Simulation summary

## interstitial Mo in amorphous Si2N2O, charge +3, mean over cells' lowest sites
r²SCAN results
remark: this method missed its lab check; a learned potential made the glass; the guest binds to a flaw of the glass in some cells
nearest-neighbor distance of Mo: 2.01 Å

## interstitial Mo atom in OSG (SiCOH) with two methyl groups per three Si atoms, charge +2, mean over cells' lowest sites
r²SCAN results
remark: this method missed its lab check; the glass is a bond-switching model
nearest-neighbor distance of Mo: 2.15 Å